Calculated properties

r2SCAN+D3(BJ) run on C6H2F4O2 (P21/c, monoclinic), +2% biaxial strain parallel to (010) finished: theoretical bandgap energy = 3.30 eV